We ran rev-vdW-DF2 on Al(CH₃CH(CH₂)CH₃)3Cl adsorbed on a (110)-oriented, aluminum-terminated Al₃Ta substrate and found that its net QTAIM charge on the adsorbate is -0.98 e, its ΔΦ upon adsorption (1 adsorbate per 1.86 nm²) is 0.29 eV and its highest unscaled harmonic adsorbate frequency ω_max is 3002 cm⁻¹.
We ran rev-vdW-DF2 on O adatom on Mo(110) and found that its shortest adsorbate-to-substrate O–Mo bond distance is 2.03 Å.
We ran RPBE-D3//r²SCAN+rVV10 on Si2Cl6 adsorbed on bare monoclinic HfO2(-111) (coverage 0.76 per nm², reacted: split into Si2Cl4 (on Hf and O) and 2 × Cl (on Hf), 2 Si-Cl bonds opened) (remark: not checked against measurements; other products may be lower) and found that its adsorption energy with surface reaction, referenced to the gas-phase molecule (exothermic negative) is -3.17 eV.
We ran HSE06 hybrid DFT on an Al atom (bonded to 5 O at 1.75 to 2.15 Å and 1 Cl at 2.26 Å; bonded to the added Cl; 2.9 Å into the amorphous Al2O3 from the interface) at an O vacancy with added Cl (charge +1; 5.2 Å into the amorphous Al2O3 from the interface) in a stack of all-amorphous Al₂O₃-on-InGaZnO₄ stack (remark: one small model of the interface) and found that its IAO-derived net atomic charge q(Al) in the ground state is 1.21 e.
When the etch step (*Si)2(*SiCl)SiCl + Br2(g) → (*Si)2SiBrCl + *SiBrCl (Br2 breaking the Si-Si dimer bond) on dimerized Si(100)-(2×1) with one terminal Si-Cl bond per dimer atom (simulation box with 1.18 nm² in-plane area) is calculated with transition-state theory on HSE06-D3(BJ)//r²SCAN+rVV10 (remark: r2SCAN+rVV10 missed its lab check on barriers; a lower path may exist), the log₁₀ of the barrier-crossing rate (s⁻¹ per free site) from the gas phase at 25 °C and 1 Torr is -7.2, the log₁₀ of the barrier-crossing rate (s⁻¹ per free site) from the gas phase at 250 °C and 1 Torr is -3.2, the log₁₀ of the barrier-crossing rate (s⁻¹ per free site) from the gas phase at 600 °C and 1 Torr is -1.0, the log₁₀ of the surface reaction rate constant k (s⁻¹) from the adsorbed state at 25 °C is -0.7, the log₁₀ of the surface reaction rate constant k (s⁻¹) from the adsorbed state at 250 °C is 4.8 and the log₁₀ of the surface reaction rate constant k (s⁻¹) from the adsorbed state at 600 °C is 7.7.
When a surface Ir atom (bonded to H and 9 Ir; 1.2 Å below the adsorbate-free surface's top heavy atom) beside intact adsorbed SiHMe3 on (2×2) phase of fcc-site O on Ir(111) at 1/4 ML coverage (surface concentration Γ = 0.98 nm⁻²) is calculated with PBEsol ΔSCF on r²SCAN+rVV10 geometries (remark: its lab check passed, but had no case like this; at best metastable, as a reacted form is lower), the Ir 4f7/2 core-level binding energy relative to E_F (calibrated against one experimental peak) is 60.47 eV and the E_B(Ir 4f7/2) − E_B(substrate Ir 4f7/2) is -0.34 eV.
When lithium- and zirconium-codoped wurtzite GaN, with 12.5% and 25% of cation sites occupied, respectively (zero pressure, one Ga₃₀Zr₁₂Li₆N₄₈ SQS) is calculated with r²SCAN+rVV10, the density is 5.499 g/cm³, the effective polar phonon frequency normal to the c axis is 519 cm⁻¹ and the effective polar phonon frequency along the c axis is 372 cm⁻¹.
When a lone Pt adatom on a single pseudomorphic Pt layer supported on W(110) is calculated with RPBE (remark: the same calculation in r2SCAN+rVV10 missed its lab check on metal adatoms; the added element's arrangement is assumed), the E_b of the adatom relative to the free atom (negative = bound) is -3.924 eV.
We ran HSE06 on r²SCAN geometries on an In atom (bonded to 5 O at 2.04 to 2.42 Å) in low-density amorphous InGaZnO₄ (5.24 g/cm³) (undefected host, quenched structure no. 1) (remark: such values missed their lab check, which had only other elements; a learned potential made the glass) and found that its indium-115 quadrupolar coupling C_Q is 223 MHz.
When BrF₃ on the hydroxylated (0001) face of alpha-phase Al₂O₃ bearing 15.3 bridging OH nm⁻² (adsorbed as the whole molecule, 0.73 per square nanometre) is calculated with r²SCAN+rVV10 in VASP (remark: not checked against measurements), the adsorption energy (negative if bound) is -1.54 eV.
We ran PBE0-D3(BJ) on the gas-phase reaction InBr3 + H2S → InBr2(SH) + HBr and found that its imaginary frequency of the transition state (absolute value) is 82 cm⁻¹, its length of the S-H bond being cleaved at the first-order saddle point is 2.017 Å, its length of the In-Br bond being cleaved at the first-order saddle point is 2.882 Å, its Br···H separation in the TS structure for the nascent bond is 1.521 Å and its In···S separation in the TS structure for the nascent bond is 2.451 Å.
When (cyclopentadienyl)tris(dimethylamido)hafnium adsorbed on a full inhibitor layer of methanesulfonic acid (bound by MeSO3H + NH2* → CH3SO3* + NH3; 3.4 per nm²) on amorphous Si3N4 with 4.3 NH2 and 4.3 NH per nm² (1.16 nm² cell) is calculated with rev-vdW-DF2//r²SCAN+rVV10 (remark: not checked against measurements; one patch of a glass that a learned potential made; the slab has a lower form), the molecular adsorption energy, E(surface + molecule) − E(surface) − E(molecule) is -0.71 eV.
When gaseous Cu(acac)(NCMe) (NCMe: acetonitrile, acac: acetylacetonato) is calculated with PBE0-D3(BJ), the shortest center-to-ligand Cu-O distance is 1.944 Å, the d_max(Cu-O), center to ligand is 1.967 Å, the Cu-N bond distance, center to ligand is 1.813 Å, the intrinsic atomic orbital charge on the central Cu is 0.76 e and the Bader partial charge on the Cu centre is 0.78 e.
We ran rev-vdW-DF2//r²SCAN+rVV10 on MoO2Cl2 adsorbed on bare AlN(10-10) (coverage 1.08 per nm², intact) (remark: not checked against measurements; partly dissociated, with a bond stretched by over 18%; at best metastable, as a reacted form is lower in r2SCAN+rVV10) and found that its adsorption energy (negative if bound) is -4.11 eV.
When the decomposition of RuF₄* to RuF₃* + F* over aluminum-terminated RuAl(100) with preadsorbed iodine (4.7 atoms/nm²) (slab area 1.07 × 10⁻¹⁴ cm² per cell) is calculated with harmonic transition-state theory on rev-vdW-DF2 (remark: this method missed its lab check on clean surfaces' barriers; the layer rearranges into a higher form than its reference, and a lower one may exist), the log10 of the forward rate constant in s⁻¹ at 200 °C is 4.6, the log10 of the forward rate constant in s⁻¹ at 300 °C is 6.1, the log10 of the forward rate constant in s⁻¹ at 400 °C is 7.2 and the log10 k_b (s⁻¹ per site, unit coverages) at 300 °C is -2.4.
When the Sc_In defect in cubic In₂O₃ (In(C2) site, q = 0) is calculated with HSE06 (partly with r²SCAN force constants) + T-matrix and Boltzmann transport (remark: the same calculation in r2SCAN missed its lab check), the lattice thermal conductivity κ_L (300 K, 1e17 defects/cm³) is 12.8 W m-1 K-1, the lattice thermal conductivity at 300 K for a defect concentration of 1 × 10¹⁸ cm⁻³ is 12.8 W m-1 K-1, the phonon thermal conductivity at 300 K and a defect density of 1 × 10¹⁹ cm⁻³ is 12.7 W m-1 K-1, the κ_L at 300 K with 1 × 10²⁰ defects/cm³ is 12.4 W m-1 K-1 and the 300 K lattice thermal conductivity at a defect density of 1E21 cm-3 is 10.5 W m-1 K-1.
When an O atom (bonded to 3 Ga at 1.85 to 1.99 Å) in Ga₂O₃ (amorphous) (undefected host, quenched structure no. 2) is calculated with HSE06 on r²SCAN geometries (remark: such values missed their lab check; a learned potential made the glass), the C_Q(¹⁷O) is 5.19 MHz.
We ran r²SCAN+rVV10 on atomic O adsorbed on diamond(111), with one H on each top C atom (at an adsorbate coverage of 1.14 per square nanometre) (remark: not checked against measurements; the gap nearly closes, so it's sensitive to the cell and method; at best metastable, as a reacted form is lower in r2SCAN+rVV10) and found that its adsorption energy (negative if bound) is -0.42 eV and its E_ads (vs. ½ O₂) is 2.42 eV.
When Fᵢ–F_C in 4H-SiC (4H polytype, +2 charge state, C site with 4 Si neighbors at 1.89 Å) is calculated with r2SCAN meta-GGA (remark: such values missed their lab check; the frozen core may make Si's shifts 10 to 20% too large), the average change in silicon 2p binding energy from its perfect-crystal value for 4 atoms 2.2 Å from the defect center (initial-state approximation) is 1.81 eV, the Si 2p binding energy shift relative to defect-free bulk in the initial-state approximation (single atom 3.1 Å from the defect centre) is 1.03 eV and the Si 2p binding energy shift relative to defect-free bulk in the initial-state approximation (single atom 3.7 Å from the defect centre) is 0.74 eV.
When the gas-phase reaction Si(vinyl)(OMe)3 → SiH(OMe)3 + C2H2 is calculated with transition-state theory on CCSD(T)//PBE0-D3(BJ) (remark: not checked against measurements), the log10 of the first-order rate coefficient at the high-pressure limit, in s⁻¹, at 200 °C is -29.8, the log10 of the first-order rate coefficient at the high-pressure limit, in s⁻¹, at 300 °C is -22.2 and the log10 of the first-order rate coefficient at the high-pressure limit, in s⁻¹, at 400 °C is -16.9.
When a free-standing (10-10) film of 5 cation layers cut from wurtzite (P63mc) GaN (bare) is calculated with r²SCAN+rVV10 (remark: not checked against measurements), the average bond length in cation layer 1 from the surface (averaged over both surfaces) is 1.902 Å, the average bond length in cation layer 2 from the surface (averaged over both surfaces) is 1.949 Å and the average bond length in cation layer 3 from the surface (averaged over both surfaces) is 1.948 Å.
When outward N diffusion at Al(111) (absorbed N (up to 2.15 Å deep) to adsorbed, each in its lowest-energy site, 2.0 atoms/nm²) is calculated with rev-vdW-DF2 (remark: a lower route may have been missed), the overall barrier height excluding zero-point energy is 1.00 eV, the zero-point energy (ZPE) contribution to the activation barrier is -0.04 eV and the frequency prefactor evaluated at 300 °C is 1.1e+13 s⁻¹.
When the inclusion of four hexagonally stacked layers on (111) in GaP (F-43m) (both faces together) is calculated with HSE06 on r²SCAN geometries (remark: not checked against measurements), the planar fault energy is 81.8 mJ/m².
When a free pair of neutral molybdenum and tungsten atoms (lowest-energy state found, zero impact parameter, as a function of c.m. collision energy) is calculated with scalar-relativistic PBE0 (remark: not checked against measurements; lacks spin-orbit coupling, which matters here), the classical turning point at 1 eV is 1.670 Å, the classical turning point at 3 eV is 1.618 Å, the classical turning point at 10 eV is 1.508 Å, the classical turning point at 30 eV is 1.356 Å and the classical turning point at 100 eV is 1.145 Å.
When B20 RhSi (P2₁3) (structure optimized with r2SCAN) is calculated with r2SCAN meta-GGA, the ρ₀λ product (constant mean free path approximation) is 76.5 ×10⁻¹⁶ Ω m².
When the reaction O(surface) + 2 HBr(g) → 2 Br(surface) + H2O(g) on initially clean anatase TiO₂(101) after substitution of 5.2 O atoms per nm², each by 2 Br (periodic surface cell, 1.16 nm² in area) is calculated with r²SCAN+rVV10 (remark: not checked against measurements; a rebuilt layer, which a real surface needn't reach), the coverage-averaged reaction energy, 0 → this coverage is -0.53 eV and the mean differential reaction energy over the coverage step from 3.4 per nm² to this coverage is 0.28 eV.
When an interstitial N₂ molecule in amorphous In-Ga-Zn oxide (In:Ga:Zn = 1:2:1) (vs. gas-phase N₂, Fermi level set to the CB edge, site by a void, relaxed structure for q = 0: N₂ molecule, r(N–Zn) = 2.36 Å at one end, no N–metal bond at the other) is calculated with HSE06 hybrid DFT (remark: a learned potential made the glass; not checked against measurements; without dispersion; one site in one model; includes a lasting rearrangement of the glass), the E_f (q = 0) is 1.39 eV.
We ran r²SCAN-D4//PBE0-D3(BJ) on the gas-phase reaction SiH(NMe2)3 + HF → SiF(NMe2)3 + H2 (remark: not checked against measurements; the barrier from the reactants' complex may be much higher) and found that its enthalpy of activation at 298 K (one step, relative to separated reactants) is 86.6 kJ mol⁻¹.
When a free-standing (010) nanofilm (thickness 1.84 nm) of orthorhombic nickel silicide (NiSi) (Pnma) (11 atomic layers thick, top surface covered by an ordered fluorine overlayer at 3.5 atoms nm⁻², T = 300 K, current ∥ [100]) is calculated with r2SCAN meta-GGA (remark: not checked against measurements), the G_ball/W (ΔE_F = -0.2 eV) is 11.6 G₀/nm, the G_ball/W (ΔE_F = -0.1 eV) is 11.8 G₀/nm, the G_ball/W (ΔE_F = +0.1 eV) is 13.2 G₀/nm and the G_ball/W (ΔE_F = +0.2 eV) is 12.9 G₀/nm.
When the gas-phase dissociation GaMe(Me-amd) → Ga(Me-amd) + CH3 (Me-amd: N,N'-dimethylacetamidinato) is calculated with PBE0-D3(BJ)//ωB97X-D3(BJ) (remark: not checked against measurements), the bond dissociation energy (BDE) at 0 K is 1.32 eV.
We ran rev-vdW-DF2 on SiBr₂/C49-TiSi₂(021) (Si-terminated, a < c < b) (remark: this method missed its lab check; some starts fell apart, so it may be short-lived) and found that its adsorption energy E_ads (negative = bound) is -2.17 eV and its formation energy taking HBr(g), SiH₄(g) and H₂(g) as reference states is -2.39 eV.
When the gas-phase dissociative electron attachment e⁻ + YCl2(NEtMe) → YCl2⁻ + NEtMe is calculated with r²SCAN-D4//ωB97X-D3(BJ) (remark: not checked against measurements), the thermochemical threshold at 0 K is 2.41 eV.